adsorbed layer of N atoms on Ir(100), 1.19 nm² cell | RPBE//rev-vdW-DF2 (remark: lies above a mixture of thinner and denser layers in rev-vdW-DF2) | mean formation energy per adsorbate at 3.4 per nm², against N2(g) 0.25 eV